DFT-r2SCAN run on ordered Zr0.5Ti1.5As (I4mm) finished: density = 6.31 g/cm³, energy above competing phases = 20 meV/atom, cohesive energy = 5.25 eV/atom, states at Fermi level = 0.51 per eV per atom
DFT-r2SCAN run on CaN2 (I4/mmm) finished: shear modulus = 33 GPa, Young's modulus = 88 GPa